At the rVV10 level, SnCd2GeBr8 (P-1, no. 2) shows a bulk modulus of 21 GPa.
According to SevenNet-l3i5 (machine-learned potential), RuFePd2Sr2Ge4 (C222, no. 21) has a bulk modulus of 73 GPa.
According to DFT-PBEsol, CdK2FCl3 (Immm, no. 71) has a bulk modulus of 28 GPa.
At the PET-OMAD-S (machine-learned potential) level, half-Heusler LiCdP (F-43m) shows a bulk modulus of 59 GPa.
At the DFT-r2SCAN level, L10 AlTi shows a bulk modulus of 122 GPa. As measured, AlTi (γ, P4/mmm) has a bulk modulus of 110 GPa (298 K).
According to DFT-PBEsol, Al2ZnCuBa2 (P-6m2, no. 187) has a bulk modulus of 38 GPa.
According to MACE-MPA-0 (machine-learned potential), CuIrBa2 (Amm2, no. 38) has a bulk modulus of 36 GPa.
According to DFT-PBEsol, In3Ga2P2Bi3 (C2, no. 5) has a bulk modulus of 49 GPa.
At the CHGNet 0.3.0 (machine-learned potential) level, CoBa2O3 (Immm, no. 71) shows a bulk modulus of 62 GPa.
At the SOGGA level, SrBa2As2 (P-3m1, no. 164) shows a bulk modulus of 35 GPa.
According to DFT-PBEsol, Ca2Pd3 (Immm) has a bulk modulus of 82 GPa.
According to rev-vdW-DF2, TlLiO (R-3m, no. 166) has a bulk modulus of 34 GPa.
According to DFT-HSE06, SnAl2Ru3 (P-3m1, no. 164) has a bulk modulus of 222 GPa.
At the DFT-PBEsol level, ZnCd2SeTe2 (Cm, no. 8) shows a bulk modulus of 48 GPa.
According to SevenNet-l3i5 (machine-learned potential), ZnPd2TiLa (I-4m2, no. 119) has a bulk modulus of 97 GPa.
According to HISS, AgLiO (Cmmm, no. 65) has a bulk modulus of 85 GPa.